First-principles data

| Compound | Space group | Case | Functional | Remark | Result |
|---|---|---|---|---|---|
| manganese aluminum (100) | Pmma, orthorhombic | 14.9 Å slab | PBEsol+DMFT | - | largest long-lived d-shell local moment in the paramagnetic state 2.849 μB; largest instantaneous d-shell magnetic moment 3.170 μB |
| manganese selenide (11-20) | P63/mmc, hexagonal | 9.4 Å slab | HISS | not the ground state | max. atomic spin moment m_s 4.457 μB |